[r2SCAN meta-GGA] tetragonal Nb2PtSn (P4/mmm, tetragonal): DOS at the Fermi level = 0.67 per eV per atom